BH2OCH(CH2N(CH3)2)(CH3)* → BHOCH(CH2N(CH3)2)(CH3)* + H* on the Ni(111) surface | RPBE//rev-vdW-DF2 (remark: a lower, chelated state may have been missed) | activation energy from the adsorbed reactant: 0.02 eV
SiCl2I* → SiCl2* + I* on Si/Ti-terminated Ti5Si3(0001) | rev-vdW-DF2 (remark: this method missed its lab check; the program warned about an electronic state) | activation energy from the adsorbed reactant: 0.60 eV
single Rh interstitial in a-C:H with 36% H content, charge +1, mean over cells' lowest sites | r²SCAN (remark: this method missed its lab check; the glass is a bond-switching model) | d_min(Rh–X), X = any neighbouring atom: 2.08 Å
ferroelectric o-phase (Pca21) Hf0.5Zr0.5O2 (001) layer between two grounded W (110) contacts, 8 cation planes thick, ordered alloy, bcc W strained to fit the film, abrupt single-domain model, polarization counted from cubic fluorite, polarized from bottom to top, with one added O atom between cation planes 2 and 3 from the bottom, one per 79 Å², neutral cell, planes counted from the interface that the polarization points away from | r2SCAN+rVV10 (remark: not checked against measurements; the added atom left the layer that it was put in) | layer-projected DOS at the Fermi energy, cation layer 7: 0.0088 per eV per cation | layer-projected DOS at the Fermi energy, cation layer 8: 0.21 per eV per cation
Al3 In1 P4 (space group P-43m), Y_Al, an ordered alloy, with the pure elements as reservoirs | r2SCAN with HSE06 band edges (remark: not checked against measurements) | formation energy (EF = Eg/2): -0.30 eV | stable charge state q at midgap EF: 0.00 e
CH3CH(CH3)NH2(ads) → CH3CH(CH2)NH2(ads) + H(ads) on Al-terminated NiAl(100) | harmonic transition-state theory on optB88-vdW//rev-vdW-DF2 (remark: the same calculation in rev-vdW-DF2 missed its lab check on barriers) | log10 of the rate constant of the forward reaction in s⁻¹ at 200 °C: 2.5 | log10 of the rate constant of the forward reaction in s⁻¹ at 300 °C: 4.1 | log10 of the rate constant of the forward reaction in s⁻¹ at 400 °C: 5.3 | log10 of the reverse rate coefficient in s⁻¹ per surface site at 300 °C, for unit coverages of the reacting species: -3.4 | common logarithm of the reaction probability per molecule striking the surface from the gas at 300 °C: -0.2
2H-MoSe2 (P63/mmc) with Cl on 1.56% of the Se sites (5.0×10²⁰ cm⁻³), bulk layered crystal, periodic array of neutral dopants, at the undoped r2SCAN+rVV10 lattice, site symmetry 3m, no spin-orbit coupling | LAK on r2SCAN+rVV10 geometries (remark: the same calculation in HSE06 missed its lab check; another form is close in energy, and other methods may prefer it; the sampled k-points may miss some valleys) | optical mass m_opt with the donors replaced by host atoms and jellium at the same free-electron count: 0.667 m_e | intraband plasma frequency of the pure host at equal electron doping with a homogeneous neutralizing background: 1.02 eV
m-hafnium dioxide, N_O–V_O center, on the O site with 4 Hf neighbours at a mean 2.20 Å and the O site with 3 Hf neighbours at a mean 2.08 Å, net spin 1 μB at charge +2 and 0 μB at charge +1, in a metastable form at charge +2 | r²SCAN (remark: one charge is never the lowest (negative U); the host also self-traps holes; from an extrapolated curve; such barriers missed their lab check, and real ones can be far lower) | classical barrier for hole capture at charge state +1 (configuration-coordinate diagram): 0.17 eV | Marcus-theory energy barrier to hole capture, initial charge +1: 0.18 eV